DFT results

Calculations on SrBiAsO6 [P312] with SG4 yield a theoretical band gap of 1.70 eV.